Simulation summary

Compound & Space group & Case & Method & Result \\
\hline
Y$_3$ZnN & Cmcm & - & LDA & calculated band-gap energy 0.0 eV \\
CaCd$_3$O$_4$ & P4/mmm & neutral calcium vacancy, vs. pure elements, 32 atoms/cell & r²SCAN & formation energy E$_f$ 9.1 eV \\
Ni$_2$SnAs & Pmmn & indium substituting for tin, site fraction 1/8 & GGA-PBEsol & near-Fermi-level density of states (DOS, window half-width ≈ 0.4 eV) 0.519 states/eV per atom \\
In2Ga4Te5Se & Cm & sheet, 1 layer & HISS & calculated band-gap energy 2.4 eV \\